DFT results

Ga on Si's site near the interface of Si3N4 on the polar faces of Al0.25Ga0.75N (4.0 Å into the amorphous Si3N4 from interface 1, the metal face, (0001), of Al0.25Ga0.75N against Si3N4, at a site bonded to 4 N, Fermi level at the VBM of Al0.25Ga0.75N, against α-Ga and Si) was studied in DFT (r2SCAN) (remark: one site in one model; its rebonding leaves an atom further out short of a bond; not checked against measurements), where its E^f (q = +1) equals 3.77 eV.
Within hybrid DFT (HSE06), an interstitial O atom close to the interface between SiO2 and 4H-SiC(11-20) (3.5 Å into the amorphous SiO2 from interface 1, bonded to 1 O + 1 Si at charge +1, bonded to 2 Si at charge -2, Fermi level at the VBM of 4H-SiC, against O2 molecules) (remark: one site in one model; not converged with the cell's size; its depth differs with its charge; not checked against measurements) is found to have an E^f (q = -2) of 3.71 eV.
Within RPBE//rev-vdW-DF2, AlH2Cp adsorbed on Al/Cu-terminated θ-CuAl2(101) (remark: the same calculation in rev-vdW-DF2 missed its lab check) is found to have a formation energy (against AlH2Cp(g)) of -0.56 eV and a formation energy relative to Al(s), CH4(g) and H2(g) of 6.60 eV.
Within optB88-vdW//rev-vdW-DF2, Zr(MeCp)(CH3) adsorbed on Al-terminated D023-ZrAl3(110) (remark: the same calculation in rev-vdW-DF2 missed its lab check) is found to have a formation energy relative to Zr(s), CH4(g) and H2(g) of 4.20 eV.
CH2CHCHN(CH2)CH2 adsorbed on Si-terminated NiSi2(111) precovered with 7.8 O per nm² (1.15 nm² cell) was studied in rev-vdW-DF2 (remark: this method missed its lab check on clean surfaces; the surface itself rearranges; the layer rearranges into a lower form than its reference; an adsorbed state may be short-lived; the search may have missed a lower arrangement of the layer; may include a further rebuilding of the surface), where its reaction energy to form it from the gases CH4, NH3 and H2 equals 5.08 eV and its change in adsorption energy relative to the clean surface (positive = weaker binding) equals 0.15 eV.
CHCCO(ads) on Rh(100) was studied in rev-vdW-DF2 (remark: this method missed its lab check), where its reaction energy to form it from the gases CH4, H2O and H2 equals 3.37 eV.
Within optB88-vdW//rev-vdW-DF2, CH3CHOH on CH3/Ru(0001) at a precoverage of 5.9 CH3/nm² (in-plane cell area 1.02 nm²) (remark: the same calculation in rev-vdW-DF2 missed its lab check on clean surfaces) is found to have a reaction energy to form it from the gases CH4, H2O and H2 of 1.51 eV and a change in adsorption energy relative to the clean surface (positive = weaker binding) of 0.26 eV.
a Ge vacancy near the interface between SiO2 and relaxed Si0.25Ge0.75(001) (4.7 Å inside the Si0.25Ge0.75 at interface 2, a site bonded to 3 Ge and 1 Si, Fermi level at Si0.25Ge0.75 VBM, with Ge as reservoir) was studied in hybrid DFT (HSE06) (remark: one site in one model; a nearby site is lower; a lower state of another sort isn't counted; includes a wider rearrangement of the stack; the carrier is trapped on other atoms nearby; not checked against measurements), where its E^f (q = +1) equals 3.58 eV.
H_i near the o-HfO2(100)/a-Al2O3 interface (6.3 Å into the orthorhombic HfO2 from interface 2, bonded to 1 O at charge +1, bonded to 2 Hf at charge -1, Fermi level at the VBM of orthorhombic HfO2, against H2 molecules) was studied in HISS (remark: one site in one model; not checked against measurements), where its E^f (q = -1) equals 5.93 eV.
Within DFT (r2SCAN), interstitial O in amorphous In-Ga-Zn oxide (In:Ga:Zn = 4:1:1) (at a site where it rests at charge 0 as a peroxide ion, with O bonded to In at 2.32 Å, In at 2.35 Å, Zn at 2.49 Å, and O bonded to In at 2.24 Å, In at 2.27 Å, In at 2.62 Å, Fermi level at the conduction band minimum, against ½O2) (remark: a learned potential made the glass; not checked against measurements, and a related check on crystals missed; one site in one model; includes a lasting rearrangement of the glass) is found to have a defect formation energy E^f[X^q] for q = -2 of -0.58 eV.
NH2NH adsorbed on Cl-precovered Ir(111) with 7.8 Cl atoms per nm² (in-plane cell area 1.03 nm²) was studied in optB88-vdW//rev-vdW-DF2 (remark: the same calculation in rev-vdW-DF2 missed its lab check on clean surfaces; the search may have missed a lower arrangement of the layer), where its formation energy with NH3(g) and H2(g) as reference states equals 0.66 eV and its change in adsorption energy relative to the clean surface (positive = weaker binding) equals 0.25 eV.
Within hybrid DFT (HSE06), interstitial H at the interfaces of SiO2 on both polar surfaces of Al0.25Ga0.75N (1.0 Å into the amorphous SiO2 from interface 1, the metal face, (0001), of Al0.25Ga0.75N against SiO2, bonded to 1 O at charge +1, bonded to 1 Ga at charge -1, Fermi level at the VBM of Al0.25Ga0.75N, against H2 molecules) (remark: one site in one model; not checked against measurements) is found to have an E^f (q = +1) of -2.92 eV and an E^f (q = -1) of 2.74 eV.
Within HISS, O_i near the a-HfO2/a-In2O3 interface (1.7 Å into the amorphous HfO2 from interface 2, bonded to 2 In + 1 O at charge +2, bonded to 2 Hf + 1 In at charge -2, Fermi level at the VBM of amorphous In2O3, against O2 molecules) (remark: one site in one model; includes a wider rearrangement of the stack; the defect moves or rebonds away from this site; not converged with the cell's size; not checked against measurements) is found to have an E^f (q = -2) of 4.98 eV.
Hf on Si's site near the interface of Hf0.5Zr0.5O2/SiO2 on Si(001) (0.8 Å into the amorphous SiO2 from interface 2, the first interface of SiO2 with Hf0.5Zr0.5O2, at a site bonded to 4 O, Fermi level at the VBM of Si, against hcp Hf and Si) was studied in DFT (r2SCAN) (remark: one site in one model; not converged with the cell's size; not checked against measurements), where its E^f (q = 0) equals -2.44 eV.
Within RPBE//rev-vdW-DF2, SiH2Cl adsorbed on Ni-terminated δ-Ni2Si(100) (axes b < a < c) precovered with 2.9 PF3 per nm² (1.05 nm² cell) (remark: the same calculation in rev-vdW-DF2 missed its lab check on clean surfaces; the layer rearranges into a higher form than its reference, and a lower one may exist) is found to have a reaction energy to form it from the gases SiH4, HCl and H2 of -1.47 eV and a change in adsorption energy relative to the clean surface (positive = weaker binding) of 0.47 eV.
Within DFT (r2SCAN), interstitial H at the interface between SiO2 and Si0.5Ge0.5(001) strained to the Si lattice (5.4 Å into the amorphous SiO2 from interface 1, bonded to 1 O at charge +1, bonded to 1 Si at charge -1, Fermi level at the VBM of Si0.5Ge0.5, against H2 molecules) (remark: one site in one model; its depth differs with its charge; not checked against measurements) is found to have an E^f (q = +1) of 1.62 eV and an E^f (q = -1) of 1.90 eV.
Within optB88-vdW//rev-vdW-DF2, CH2OH/Mo(110) with 2.3 acac nm⁻² preadsorbed (1.75 nm² cell, acac: acetylacetonate) (remark: the same calculation in rev-vdW-DF2 missed its lab check on clean surfaces; the layer has a lower arrangement that the search missed) is found to have a reaction energy to form it from the gases CH4, H2O and H2 of 1.04 eV.
Within optB88-vdW//rev-vdW-DF2, SiH2I adsorbed on Si-terminated NbSi2(10-12) precovered with 5.2 I per nm² (in-plane cell area 1.53 nm²) (remark: the same calculation in rev-vdW-DF2 missed its lab check on clean surfaces; the surface itself rearranges; an adsorbed state may be short-lived) is found to have a reaction energy to form it from the gases SiH4, HI and H2 of -1.49 eV.
Within optB88-vdW//rev-vdW-DF2, Al(C2H5) adsorbed on Al-terminated Ni2Al3(10-11) (remark: the same calculation in rev-vdW-DF2 missed its lab check) is found to have a formation energy relative to Al(s), CH4(g) and H2(g) of 0.54 eV.
SiH2SiH2 adsorbed on Si-terminated Mo3Si(110) precovered with 17.7 F per nm² (in-plane cell area 1.35 nm²) was studied in optB88-vdW//rev-vdW-DF2 (remark: the same calculation in rev-vdW-DF2 missed its lab check on clean surfaces; the surface itself rearranges; only a state on top of the layer, and a chemisorbed one may have been missed), where its formation energy with SiH4(g) and H2(g) as reference states equals 1.71 eV.
Within hybrid DFT (HSE06), interstitial O near the interface of amorphous HfO2 on amorphous SiO2 (1.0 Å into the amorphous HfO2 from interface 2, bonded to 2 Hf + 1 O at charge +2, bonded to 2 Hf + 1 Si at charge -2, Fermi level at the VBM of amorphous HfO2, against O2 molecules) (remark: one site in one model; the defect moves or rebonds away from this site; not converged with the cell's size; not checked against measurements) is found to have an E^f (q = -2) of 5.06 eV.
Co(CO) on Al/Co-terminated CoAl(110) with 13.2 preadsorbed Al atoms/nm² (in-plane cell area 0.91 nm²) was studied in r2SCAN+rVV10//rev-vdW-DF2 (remark: the same calculation in rev-vdW-DF2 missed its lab check on clean surfaces; the slab's lower magnetic state isn't used), where its formation energy referenced to solid Co and gas-phase CH4, H2O and H2 equals -0.11 eV.
an O vacancy near the interface of ZrO2/SiO2 on Si(001) (2.8 Å into the amorphous ZrO2 from interface 3, the second interface of SiO2 with ZrO2, at a site bonded to 4 Zr, Fermi level at the VBM of Si, against O2 molecules) was studied in DFT (r2SCAN) (remark: one site in one model; not checked against measurements), where its E^f (q = +1) equals 6.08 eV and its E^f (q = 0) equals 6.23 eV.
AlH(CH3) adsorbed on Al-terminated γ-TiAl(110) precovered with 7.3 Br per nm² (in-plane cell area 1.37 nm²) was studied in r2SCAN+rVV10//rev-vdW-DF2 (remark: the same calculation in rev-vdW-DF2 missed its lab check on clean surfaces; the surface itself rearranges; the layer rearranges into a lower form than its reference; an adsorbed state may be short-lived; the layer has a lower arrangement that the search missed; may include a further rebuilding of the surface; the slab's lower magnetic state isn't used), where its ΔEf vs. Al(s) and CH4(g) equals -0.31 eV and its change in adsorption energy relative to the clean surface (positive = weaker binding) equals 0.07 eV.
Ni(CH3CH(CH2)CH3)Cl adsorbed on Al-terminated NiAl(100) was studied in optB88-vdW//rev-vdW-DF2 (remark: the same calculation in rev-vdW-DF2 missed its lab check), where its formation energy referenced to solid Ni and gas-phase CH4, HCl and H2 equals -0.68 eV.
Within hybrid DFT (HSE06), interstitial O near the interface of HfO2/SiO2 on Si0.75Ge0.25(001) strained to Si (0.9 Å into the amorphous SiO2 from interface 1, the upper (001) face of Si0.75Ge0.25 against SiO2, bonded to 2 Si at charge 0, bonded to 2 Si at charge -2, Fermi level at the VBM of Si0.75Ge0.25, against O2 molecules) (remark: one site in one model; its rebonding leaves an atom further out short of a bond; the defect moves or rebonds away from this site; not converged with the cell's size; not checked against measurements) is found to have an E^f (q = 0) of -1.26 eV and an E^f (q = -1) of -0.70 eV.
carbon substituting for hafnium near the interface of amorphous HfO2 on amorphous InGaZn4O7 (1.2 Å into the amorphous HfO2 from interface 1, at a site bonded to 5 O, Fermi level at the VBM of amorphous InGaZn4O7, against graphite and hcp Hf) was studied in hybrid DFT (HSE06) (remark: one site in one model; includes a wider rearrangement of the stack; a hybrid's energy for a metal is a doubtful reference; not checked against measurements), where its E^f (q = +2) equals 3.44 eV and its E^f (q = +1) equals 5.72 eV.
Within DFT (r2SCAN), a-In2O3:O_i (site where it relaxes to a peroxide ion at charge 0, O bonded to In (2.15, 2.40 Å) and its partner O to In (2.20, 2.23, 2.26 Å), EF at the conduction band bottom, against ½O2) (remark: a learned potential made the glass; not checked against measurements, and a related check on crystals missed; one site in one model) is found to have a defect formation energy E^f[X^q] for q = -2 of -0.34 eV.
a Ga vacancy near the interface of an Al2O3 layer on an In0.5Ga0.5As(110) substrate (5.0 Å into the In0.5Ga0.5As from interface 1, the upper (110) face of In0.5Ga0.5As against Al2O3, at a site bonded to 4 As, Fermi level at the VBM of In0.5Ga0.5As, against α-Ga) was studied in hybrid DFT (HSE06) (remark: one site in one model; the defect moves or rebonds away from this site; not converged with the cell's size; a hybrid's energy for a metal is a doubtful reference; not checked against measurements), where its E^f (q = 0) equals 2.98 eV.
substitutional In on the P site near the interface of In0.5Ga0.5As grown pseudomorphically on InP(001) (5.2 Å into the InP from interface 1, at a site bonded to 4 In, Fermi level at the VBM of In0.5Ga0.5As, against tetragonal In and black P) was studied in hybrid DFT (HSE06) (remark: one site in one model; a hybrid's energy for a metal is a doubtful reference; not checked against measurements), where its E^f (q = +1) equals 2.87 eV, its E^f (q = 0) equals 3.01 eV, its E^f (q = -1) equals 3.48 eV and its E^f (q = -2) equals 4.36 eV.
an interfacial Si vacancy (V_Si) at SiO2/Si(001), model 3 (4-fold Si-coordinated site in Si, 3.4 Å away from interface 1, EF = EV(Si), μ from elemental Si) was studied in HISS (remark: one site in one model; a nearby site is lower; a lower state of another sort isn't counted; includes a wider rearrangement of the stack; not checked against measurements), where its E^f (q = 0) equals 3.96 eV.
Within optB88-vdW//rev-vdW-DF2, SiHCl2 adsorbed on Si-terminated IrSi(011) (axes b < a < c) precovered with 4.4 PF3 per nm² (in-plane cell area 1.57 nm²) (remark: the same calculation in rev-vdW-DF2 missed its lab check on clean surfaces) is found to have a reaction energy to form it from the gases HCl, SiH4 and H2 of -1.77 eV.